Simulation summary

Crystal, Case, Theory, Remark, Result
bare (001) surface of monoclinic HfO2, "surface Hf atom (bonded to 5 O, and to F of the adsorbate; 0.9 Å below the adsorbate-free surface's top heavy atom) beside intact adsorbed SF6, areal coverage of 0.95 per square nanometer", r2SCAN on r2SCAN+rVV10 geometries, "the surface is metastable, as it has a lower form", "Bader charge of Hf (ground state) 2.60 e; Bader charge of Hf (with the core hole, counting its charge) 2.74 e"
rhombohedral perovskite lanthanum aluminate, "calcium-hafnium pair (Ca_La–Hf_Al), charge 0, atom: Hf with 6 O at 2.00 to 2.04 Å, part of the defect", r²SCAN, -, Bader charge of Hf (ground state) 2.53 e